Computed values

The reaction Ru(CO)3(tmm·H)* + H2 → RuH(CO)3(tmm·H)* + H* (with that H on an atom that held the fragment) on amorphous SiO$_2$ (4.1 OH per nm²) with Ru(tmm)(CO)$_3$ chemisorbed as O-Ru(CO)$_3$(tmm·H)* via H transfer from O-H* to the tmm ligand (1.45 nm² periodic slab, gas held at 10 Pa) was studied in transition-state theory on HSE06-D3(BJ)//r2SCAN+rVV10 (remark: not checked against measurements; one patch of a glass that a learned potential made; the slab has a lower form; with estimated vibrations), where its log10 of the rate constant from the adsorbed state in s⁻¹ at 250 °C equals -1.0.